Computed values

| Formula | Space group | System | Theory | Remark | Result |
|---|---|---|---|---|---|
| rutile TiO2 | P42/mnm | Mo on Ti's site, net spin 0 μB at charge +2 and 1 μB at charge +1 | HISS | depends on the cell's size | generalised configuration coordinate offset ΔQ between the +2 and +1 charge states 2.79 amu^½ Å; maximum ionic displacement between the +2 and +1 charge states 0.14 angstrom |
| zinc blende gallium arsenide | - | arsenic-site silicon next to a missing arsenic atom, net spin 0 μB at charge 0 and 1 μB at charge -1 | HISS | one charge is never the lowest (negative U) | generalised configuration coordinate offset ΔQ between the 0 and -1 charge states 4.97 amu^½ Å; maximum ionic displacement between the 0 and -1 charge states 0.54 angstrom |
| alpha-alumina | R-3c | aluminum-site zirconium, net spin 1 μB at charge 0 and 2 μB at charge -1 | DFT (r2SCAN) | - | generalised configuration coordinate offset ΔQ between the 0 and -1 charge states 1.26 amu^½ Å; maximum ionic displacement between the 0 and -1 charge states 0.09 angstrom |
| monoclinic HfO2 | P21/c | Ba on Hf's site next to Ta on Hf's site, net spin 1 μB at charge -2 and 2 μB at charge -3 | DFT (r2SCAN) | the spin is unsure; the pair isn't bound at some charges; one charge would lose its carrier to a band | generalised configuration coordinate offset ΔQ between the -2 and -3 charge states 1.73 amu^½ Å; maximum ionic displacement between the -2 and -3 charge states 0.09 angstrom |